{"formula": "AgIn2AlO5 (silver indium aluminum oxide)", "sg": "P-6m2, No. 187", "xc": "r2SCAN", "shear modulus [GPa]": 42, "Young's modulus [GPa]": 117}
{"formula": "Ba-Ni compound BaNi4", "sg": "P-3, No. 147", "xc": "PBEsol", "remark": "the magnetic order is undecided", "largest atomic moment [μB]": 0.66, "magnetisation [T]": 0.25, "size of the spin polarisation at Fermi level [%]": 66, "lead of parallel spins over the best other order [meV per magnetic atom]": 0.0}
{"formula": "AlNbO4 (aluminum niobate)", "sg": "I41md, No. 109", "xc": "r2SCAN", "density [g/cm³]": 4.94, "energy above competing phases [meV/atom]": 58, "cohesive energy [eV/atom]": 6.58}
{"formula": "La-Zn-Al compound LaZn10Al2", "sg": "Fmmm, No. 69", "xc": "phonons alone in r2SCAN, at 300 K", "mean free path of electrons at 300 K in r2SCAN, with any correction for spin-orbit coupling [nm]": 8.8, "phonon-limited resistivity at 300 K in r2SCAN, with any correction for spin-orbit coupling [μΩ cm]": 20.89}
{"formula": "KTe2", "sg": "Imm2", "xc": "r2SCAN, from the optical spectrum", "plasma energy of the free electrons [eV]": 3.88}
{"formula": "Ca5SnBr4 (calcium tin bromide)", "sg": "I4/m, No. 87", "xc": "r2SCAN, from the Fermi surface", "mean plasma frequency [eV]": 3.01}
{"formula": "ZnRh2O4 (zinc rhodium oxide)", "sg": "Fd-3m, No. 227", "xc": "HSE06", "calculated band gap [eV]": 2.90, "experiment": "band gap = 2.2 eV (spinel, approximate)"}
{"formula": "SiCH3", "sg": "P-3", "xc": "r2SCAN+rVV10", "formation energy [eV/atom]": -0.16}